Simulation summary

compound & symmetry & theory & mean electron effective mass [m_e] \\
\hline
Sr4ZrPb3O12 & P-1 & r2SCAN meta-GGA & 0.56 \\
MgCu₂GeSe₄ & I4̄, No. 82 & r2SCAN meta-GGA & 0.10 \\